Simulation summary

crystal	symmetry	theory	cell volume per atom [Å³/atom]
LaYCrO₆	P4/nmm, tetragonal	r2SCAN	16